Task: estimate the r2SCAN+rVV10//rev-vdW-DF2 result for the reaction Al(CH3CH(CH2)CH3)(dmap)* → Al(dmap)* + CH3CH(CH2)CH3* on Al-terminated θ-CuAl2(001) (dmap: 1-dimethylamino-2-propoxide) (remark: this method puts whole depositions too far uphill).
Answer: reaction energy with each species adsorbed separately 0.33 eV

Q: What does HSE06-D3(BJ)//r2SCAN+rVV10 give for the etch step (*NH)2(*O)SiF + HF(g) + H2O(g) → (*NH)(*O)SiF2 + *NH2 + H2O(g) (HF breaking the Si-N back bond, with H2O as the proton's relay) on amorphous Si2N2O with 1.7 NH2, 3.4 OH and 3.4 NH per nm² (at the Si that starts bonded to F at 1.59, O at 1.64, N at 1.69 and N at 1.71 Å, whose 1.71 Å bond breaks, 1.18 nm² cell) (remark: not checked against measurements; its edge-sharing tetrahedra may be unusually reactive; one patch of a glass that a learned potential made; one site of one small amorphous model; the surface is metastable, as it has a lower form)?
A: The relative energy of the separated products (separated reactants = 0) is -1.17 eV, the E(adsorbed products) − E(separated reactants) is -1.70 eV and the desorption energy E_des of the volatile product is 0.53 eV.

Q: What does rev-vdW-DF2 give for the reaction Ru(dmbd)(CO)* → Ru(dmbd)* + CO* on Ru/Si-terminated CsCl-type RuSi(110) (dmbd: 2,3-dimethylbutadiene) (remark: this method puts whole depositions too far uphill)?
A: The reaction energy with each species adsorbed separately is 0.16 eV.

Q: What does PBE0-D3(BJ) on r2SCAN+rVV10 geometries give for the reaction Si-H + H2O → Si-OH + H2 of one molecule with one Si-H bond in hydrogenated amorphous SiCN with 39 atomic percent hydrogen (simulated as Si₃₆N₂₂C₂₈H₅₄) (typical-bond average, N = 3) (remark: the same calculation in r2SCAN+rVV10 missed its lab check on reaction energies; the glass is a bond-switching model)?
A: The energy of reaction (referenced to the free gas and pristine glass, with the byproduct desorbed to the gas phase, negative when favorable) is -0.89 eV.

Task: estimate the RPBE//rev-vdW-DF2 result for the SiN* ⟶ N* + Si* dissociation on the Si-terminated (10-12) facet of NbSi₂ (remark: not checked against measurements; the surface itself rearranges).
Answer: reaction energy with each species adsorbed separately 0.34 eV

Q: What does rev-vdW-DF2 give for the reaction Ru(acac)2(CO)2* + H* → Ru(acac)(CO)2* + Hacac* on Ru(0001) (Hacac: acetylacetone (enol), acac: acetylacetonate) (remark: this method puts whole depositions too far uphill)?
A: The reaction energy with each species adsorbed separately is -1.14 eV.

Q: What does optB88-vdW//r2SCAN+rVV10 give for the reaction Ru(tmm)(CO)3 → Ru(tmm)(CO)2* + CO* (Ru(tmm)(CO)3 = tricarbonyl(trimethylenemethane)ruthenium) at a full inhibitor layer of thiophene (bound by thiophene → C4H3S* + ½ H2; 3.9 per nm²), less one molecule per cell, on clean TiN (100) facet (cell footprint 1.78 nm²) (remark: not checked against measurements)?
A: The reaction energy from the separated reactants to the adsorbed products is -0.19 eV.

Q: What does RPBE//rev-vdW-DF2 give for SiCl₃CH₃(a) → SiCl₂CH₃(a) + Cl(a) on the Si-terminated (112) face of the tetragonal polymorph of MoSi₂ (remark: not checked against measurements)?
A: The reaction energy with each species adsorbed separately is -1.17 eV.

Q: What does rev-vdW-DF2//r2SCAN+rVV10 give for the reaction [C4H9S]* + Ru(tmm)(CO)3 → [C4H9S]Ru(tmm)(CO)2* + CO (Ru(tmm)(CO)3 = tricarbonyl(trimethylenemethane)ruthenium) at a full inhibitor layer of butanethiol (bound by BuSH + OH* → C4H9S* + H2O; 2.7 per nm²), less one molecule per cell, on amorphous TiO2 with 4.1 OH per nm² (1.46 nm² cell) (remark: not checked against measurements; one patch of a glass that a learned potential made)?
A: The reaction energy from the separated reactants to the adsorbed products is 0.16 eV and the overall energy change of reaction from isolated reactants to isolated products is 0.32 eV.

Task: estimate the HSE06-D3(BJ)//r2SCAN+rVV10 with a CCSD(T) cluster correction result for the etch step (*O)3Sn(OH) + HF(g) + H2O(g) → (*O)3SnF + H2O(g) + H2O(g) (HF replacing OH, with H2O as the proton's relay; Sn in place of the reacting Si atom) on α-cristobalite SiO2(101) with 4.9 single silanols per nm² (1.63 nm² cell) (remark: not checked against measurements).
Answer: relative energy of the separated products (separated reactants = 0) -0.08 eV, E(adsorbed products) − E(separated reactants) -1.36 eV and ΔE for desorbing both volatile reaction products 1.28 eV

Q: What does RPBE//rev-vdW-DF2 give for the reaction Ir(cyclo[C(CHCH3)CHCHCHCH])(cod)* → Ir(cod)* + cyclo[C(CHCH3)CHCHCHCH]* on Si-terminated IrSi(011) (axes b < a < c) (cod: 1,5-cyclooctadiene) (remark: this method puts whole depositions too far uphill)?
A: The reaction energy with each species adsorbed separately is -1.30 eV.

Q: What does optB88-vdW//rev-vdW-DF2 give for the reaction N2* → 2 N* on Si-terminated C54-TiSi2(111) (remark: not checked against measurements)?
A: The reaction energy with each species adsorbed separately is -2.17 eV.

Q: What does optB88-vdW//rev-vdW-DF2 give for the dissociation of adsorbed SiOH into adsorbed OH and Si on Mo(111) (remark: not checked against measurements)?
A: The reaction energy with each species adsorbed separately is -0.48 eV.

Q: What does r2SCAN+rVV10//rev-vdW-DF2 give for the transfer of one hydrogen atom from adsorbed MoO(OH)N to the Mo/N-terminated β-Mo₂N(001) surface to leave adsorbed MoO₂N (remark: this method puts whole depositions too far uphill)?
A: The reaction energy with each species adsorbed separately is -0.40 eV.

Task: estimate the rev-vdW-DF2//r2SCAN+rVV10 result for the etch step HF(g) → F (on 2 Hf) + H (on 1 O) (HF splitting its H-F bond, starting over Hf and O) on clean monoclinic HfO₂(001) surface (simulation cell with a 1.06 nm² cross-section parallel to the surface) (remark: not checked against measurements; the surface is metastable, as it has a lower form).
Answer: reaction energy from the separated reactants to the product -1.61 eV

Task: estimate the rev-vdW-DF2 result for the reaction Al(Me-amd)(CH3)* → Al(CH3)* + Me-amd* on Ni(111) (Me-amd: N,N'-dimethylacetamidinate) (remark: this method puts whole depositions too far uphill).
Answer: reaction energy with each species adsorbed separately 0.23 eV

Q: What does optB88-vdW//rev-vdW-DF2 give for the dissociation of adsorbed CH₃CHCH₂ into adsorbed CH₂CHCH₂ and H on Co(0001) (remark: not checked against measurements)?
A: The reaction energy with each species adsorbed separately is -0.21 eV.

Task: estimate the rev-vdW-DF2 result for the dissociation of SiClN(C(CH₃)(NCH₃))(CH₃)* into Me-amd* and SiCl* on Co/Si-terminated CoSi(100) (Me-amd: N,N'-dimethylacetamidinate) (remark: not checked against measurements).
Answer: reaction energy with each species adsorbed separately -0.33 eV

Task: estimate the r2SCAN+rVV10 result for the etch step *TiF + *F → TiF2(g) (the Ti is an adatom, and takes F from the terrace) on Ti(0001) bearing 0.8 terrace F per nm² (simulation cell with a 1.19 nm² cross-section parallel to the surface) (remark: not checked against measurements; r2SCAN+rVV10's magnetism here may be an artefact; the open-shell product is less sure).
Answer: ΔE_rxn including desorption of the products 4.27 eV, desorption energy of the volatile product 3.74 eV and product desorption energy from the most stable adsorption geometry found 4.06 eV

Q: What does rev-vdW-DF2//r2SCAN+rVV10 give for the etch step *OH + *OH → *O + H2O(g) (H2O forming from OH and a neighbouring OH; once the site has reacted with 2 HF) on clean SrO-terminated (001) surface of tetragonal SrTiO₃ (simulation cell with a 1.21 nm² cross-section parallel to the surface) (remark: not checked against measurements; the initial surface may have a lower form)?
A: The ΔE_rxn including desorption of the products is 1.84 eV and the reaction energy to the adsorbed products, before desorption is 0.85 eV.

Q: What does optB88-vdW//rev-vdW-DF2 give for the dissociation step Al(L)Cl* → Al(L)* + Cl* (L = N,N'-dimethylacetamidinate) on the Al/Sc-terminated Al₃Sc(111) slab (Me-amd: N,N'-dimethylacetamidinate) (remark: this method puts whole depositions too far uphill)?
A: The reaction energy with each species adsorbed separately is 0.23 eV.

Q: What does optB88-vdW//rev-vdW-DF2 give for CHOH* dissociation to HCO* + H* on Si-terminated RhSi(011), a MnP-type structure indexed with b < a < c (remark: not checked against measurements)?
A: The reaction energy with each species adsorbed separately is -0.46 eV.

Task: estimate the rev-vdW-DF2 result for the surface reaction CF₃CO_ads → CF₃_ads + CO_ads on Rh(111) with an I precoverage of 4.0 × 10¹⁴ atoms/cm² (1.01 nm² of surface per periodic cell) (remark: not checked against measurements).
Answer: reaction energy with each species adsorbed separately -0.91 eV

Q: What does r2SCAN+rVV10 give for the reaction [C2H5O]* + HfCl4 → Cl* + [C2H5O]HfCl3* at a full inhibitor layer of ethanol (bound by EtOH + OH* → C2H5O* + H2O; 4.5 per nm²) on hydroxylated monoclinic ZrO₂(-111) with 4.5 bridging OH nm⁻² (cell footprint 1.33 nm²) (remark: not checked against measurements; other bonds change too; the separated products may be too high)?
A: The overall energy change of reaction from isolated reactants to isolated products is -0.27 eV.